{"formula": "CsCoS2", "sg": "Immm", "xc": "DFT-r2SCAN", "electronic density of states near the Fermi level (within about 0.2 eV) [states/eV per atom]": 0.407, "DOS spin polarization near E_F [%]": 55.65, "maximum spin magnetic moment on a single atom [μ_B]": 2.521}
{"formula": "ZrAl3-type Pd3In", "sg": "I4/mmm", "xc": "SOGGA", "remark": "doubtful: the average over energy may be far from the value at the Fermi level itself, and can even change the other way", "electronic density of states near the Fermi level (within about 0.2 eV) [states/eV per atom]": 0.532}
{"formula": "Li4CuSi", "sg": "P4/mmm", "xc": "r²SCAN+SOC", "electronic density of states near the Fermi level (within about 0.2 eV) [states/eV per atom]": 0.295}
{"formula": "divanadium nitride", "sg": "Pnnm", "xc": "DFT-PBEsol", "electronic density of states near the Fermi level (within about 0.2 eV) [states/eV per atom]": 0.610, "Hill-averaged shear modulus G_H [GPa]": 163.9, "E_Hill [GPa]": 411.3, "Poisson's ratio (Voigt–Reuss–Hill average)": 0.255, "longitudinal acoustic velocity (polycrystalline average) [km/s]": 8.876, "aggregate shear-wave velocity V_S [km/s]": 5.090}
{"formula": "Mg4Pt2GaGe", "sg": "P-6m2", "xc": "r²SCAN-L", "electronic density of states near the Fermi level (within about 0.2 eV) [states/eV per atom]": 0.161}
{"formula": "H-phase Ti2AlN", "case": "[1-100] axis strained uniaxially by -2%", "xc": "DFT (LDA)", "electronic density of states near the Fermi level (within about 0.2 eV) [states/eV per atom]": 0.440, "strain-induced change in total energy [meV per atom]": 5.032, "uniaxial normal stress (compression negative) [GPa]": -6.420}
{"formula": "NbW", "sg": "Cmmm", "xc": "r²SCAN+D3(BJ)", "electronic density of states near the Fermi level (within about 0.2 eV) [states/eV per atom]": 0.632, "Fermi-surface average of v_F [10⁵ m/s]": 7.414, "directionally averaged bare plasma frequency [eV]": 8.178, "ρ_0λ averaged over transport directions [10⁻¹⁶ Ω m²]": 6.764}
{"formula": "LiRhTe2", "sg": "P-3m1", "xc": "DFT-r2SCAN", "electronic density of states near the Fermi level (within about 0.2 eV) [states/eV per atom]": 0.205, "Fermi-surface average of v_F [10⁵ m/s]": 3.065}